Calculated properties

## Al2Ru3Ta (space group Cmmm, No. 65)
r2SCAN results
volume: 14.1 A^3/atom

## InNiLa2C (space group P4/mmm, No. 123)
PBEsol results
volume: 21.7 A^3/atom

## GaSn2CuO4 (space group C2/m, No. 12)
PBEsol results
hole eff. mass (directional harmonic avg.): 0.997 m_e
Hill-averaged shear modulus GH: 43.20 GPa
Young's modulus (Voigt–Reuss–Hill average): 107.6 GPa
isotropic Poisson ratio (VRH): 0.245
polycrystalline P-wave velocity: 4.425 km/s

## Li2HgPbO4 (space group I-42m)
TASK results
electron band mass: 0.30 m_e

## SnLa (space group P21/m, No. 11)
HSE06 results
DOS near EF (about ±0.4 eV): 0.585 states/eV per atom

## Sc2CF2 (space group P-3m1, No. 164)
RPA@r²SCAN results
ΔHf: -2.62 eV/atom

## ordered Zn0.5Cd0.25Hg0.25S0.75Se0.25 (space group Pm, No. 6), biaxially strained by -2.4% in the (001) plane
PET-OMAD-S (machine-learned potential) results
E(ε) − E(0): 7.953 meV per atom
direction-averaged in-plane stress σip (positive for tension): -2.364 GPa

## ordered Zn0.5Hg0.5Se0.25S0.75 (space group P1, No. 1), keeping the Zn2Cd2SeS3 lattice
HSE06 results
calculated E_gap: 1.30 eV